Relaxed structures from a DFT study of a recoiling Al atom in AlN (P63mc); wurtzite structure, bonded to 4 N, 192-atom cell at 0 K, 69° from pointing at a bonded neighbour, on a line that passes 0.2 Å from the N atom 3.1 Å ahead

They can include metastable forms, forms that only their symmetry keeps from distorting, and reference structures, such as a clean host or a free molecule. Many lattices were held, and may come from another functional. Learned potentials proposed many of the starting structures, and made any amorphous part.

A supercell after a recoil (96 Al and 96 N atoms), relaxed in r2SCAN:
192
Lattice="4.6548 8.0624 -9.9511 -4.6548 -8.0624 -9.9511 -4.6548 13.4373 0" pbc="T T T"
N 0.019 1.807 -18.235
N -1.537 4.496 -18.235
N -3.08 7.169 -18.233
N -4.616 9.863 -18.206
Al -4.612 11.655 -17.658
Al -1.524 0.936 -17.622
Al -1.519 6.274 -17.621
Al -3.066 8.954 -17.641
Al 0.004 3.592 -17.508
N -4.62 6.266 -15.757
N -6.162 8.932 -15.758
N -1.518 11.645 -15.752
N -3.085 14.35 -15.752
N -1.543 0.876 -15.723
N -0.161 3.496 -15.731
N -3.123 3.603 -15.73
N -1.542 6.285 -15.731
N -3.078 8.957 -15.736
N -0.006 8.987 -15.721
N -4.594 11.641 -15.734
Al -1.453 -0.87 -15.251
Al -3.07 1.824 -15.16
Al -4.647 4.481 -15.153
Al -3.072 7.159 -15.156
Al -4.616 9.841 -15.211
Al -1.529 9.863 -15.152
Al -3.023 12.586 -15.209
Al 0.027 1.837 -15.139
Al -1.518 4.482 -15.138
Al 0.037 7.157 -15.131
Al -3.234 -1.711 -13.572
N -3.081 1.768 -13.254
N -4.644 4.461 -13.252
N -6.186 7.064 -13.318
N -3.099 7.176 -13.25
N -4.663 9.871 -13.268
N 0.048 12.549 -13.253
N -2.991 12.598 -13.303
N -2.992 -3.536 -13.244
N -1.533 -1.006 -13.231
N -0.002 1.75 -13.23
N -1.564 4.491 -13.227
N -0.007 7.192 -13.221
N -1.546 9.874 -13.247
N 1.571 9.867 -13.234
N -1.528 15.233 -13.233
Al -6.14 8.781 -12.843
Al -4.456 11.697 -12.837
Al -4.654 0.925 -12.668
Al -3.087 3.577 -12.66
Al -0.003 3.584 -12.676
N 1.562 4.489 -12.703
Al -4.615 6.231 -12.676
Al 1.565 6.298 -12.669
Al -3.067 8.952 -12.666
Al 0.018 8.967 -12.651
Al -1.482 11.659 -12.672
Al 0.011 14.345 -12.658
Al -3.071 14.384 -12.659
Al -1.524 17.032 -12.664
Al -1.544 0.888 -12.636
Al -6.201 3.592 -12.65
Al -1.529 6.272 -12.65
Al -1.799 -2.538 -11.773
N -6.231 9.106 -10.896
N -4.781 11.614 -10.893
N -4.653 -4.465 -10.76
N -6.172 -1.785 -10.792
N -4.627 0.886 -10.779
N -6.194 3.595 -10.754
N -3.119 3.595 -10.76
N -7.742 6.303 -10.779
N -4.66 6.309 -10.786
N -3.1 8.973 -10.779
N 3.127 8.983 -10.754
N -1.57 11.659 -10.781
N 1.565 11.658 -10.772
N -3.109 14.328 -10.761
N 0.027 14.323 -10.759
N -3.028 -1.826 -10.655
N -1.557 0.903 -10.749
N -0.069 3.55 -10.727
N -1.55 6.289 -10.74
N 1.562 6.374 -10.705
N 0.001 8.99 -10.745
N -1.462 16.982 -10.711
N 0.018 19.726 -10.729
Al 1.563 4.491 -10.546
Al -4.65 -6.259 -10.157
Al -4.627 -0.9 -10.175
Al -6.178 1.793 -10.169
Al -3.105 1.814 -10.156
Al 0 1.807 -10.154
Al -7.739 4.498 -10.166
Al -4.654 4.502 -10.169
Al -1.56 4.482 -10.167
Al -6.207 7.195 -10.193
Al -3.099 7.178 -10.171
Al 0.005 7.195 -10.156
Al -1.545 9.873 -10.173
Al 1.572 9.871 -10.172
Al 0.011 12.543 -10.175
Al -3.112 12.552 -10.194
Al -1.526 15.218 -10.165
Al 1.579 15.235 -10.178
Al 0.037 17.918 -10.163
Al 3.119 7.193 -10.149
Al -4.604 9.837 -10.129
Al -3.206 -3.611 -9.996
Al -1.568 -0.78 -10.012
N -4.635 -0.898 -8.294
N -6.176 1.796 -8.276
N -3.09 1.795 -8.263
N 0.002 1.788 -8.265
N -7.728 4.504 -8.27
N -4.641 4.505 -8.28
N -1.56 4.489 -8.271
N 1.566 4.495 -8.255
N -6.202 7.211 -8.328
N -3.12 7.197 -8.285
N -4.654 9.881 -8.291
N -1.562 9.875 -8.289
N 1.575 9.874 -8.277
N -3.122 12.533 -8.312
N 0.007 12.536 -8.286
N -1.541 15.206 -8.265
N -3.1 -3.59 -8.191
N -1.524 -0.875 -8.203
N -0.008 7.192 -8.227
N 3.123 7.182 -8.217
Al 1.553 6.269 -7.762
Al -1.54 17.022 -7.764
Al -4.632 0.878 -7.659
Al -6.176 3.589 -7.696
Al -3.101 3.589 -7.676
Al 0.015 3.597 -7.743
Al -7.74 6.314 -7.69
Al -4.67 6.302 -7.675
Al -1.585 6.277 -7.716
Al -3.11 8.98 -7.657
Al 0.007 9.013 -7.713
Al -1.552 11.662 -7.692
Al 1.579 11.667 -7.667
Al -3.108 14.327 -7.699
Al 0.03 14.326 -7.702
Al -3.101 -1.798 -7.553
Al -1.543 0.914 -7.615
Al -6.205 8.977 -7.567
Al -4.651 11.647 -7.632
N -3.09 -1.594 -5.777
N -3.083 3.573 -5.782
N 0.01 3.591 -5.806
N -4.651 6.238 -5.788
N -1.604 6.269 -5.83
N -6.006 8.87 -5.799
N -3.048 8.983 -5.774
N 0.01 9.037 -5.829
N -4.63 11.658 -5.762
N -1.556 11.683 -5.797
N -3.1 14.332 -5.801
N -1.512 0.935 -5.743
N 1.532 6.292 -5.61
Al 1.583 4.4 -5.341
Al -0.154 7.279 -5.348
Al -1.526 15.175 -5.276
Al -1.563 -0.905 -5.177
Al -3.092 1.776 -5.186
Al 0.017 1.804 -5.193
Al -4.623 4.476 -5.203
Al -1.548 4.484 -5.223
Al -6.193 7.212 -5.189
Al -3.148 7.192 -5.207
Al -4.664 9.856 -5.175
Al -1.544 9.904 -5.196
Al -3.108 12.545 -5.182
N -0.105 7.246 -3.428
N -1.519 -0.867 -3.269
N 0.041 1.836 -3.292
N -1.502 4.5 -3.318
N -3.106 7.181 -3.305
N -4.624 9.874 -3.27
N -1.537 9.88 -3.298
N -3.097 12.541 -3.285
Al -1.528 0.91 -2.704
Al -3.065 3.592 -2.715
Al 0.025 3.612 -2.687
Al -1.567 6.288 -2.728
Al -3.09 8.975 -2.708
Al -4.655 11.649 -2.689
Al -3.109 14.31 -2.715
N -3.063 8.963 -0.808
Al -1.555 4.496 -0.206
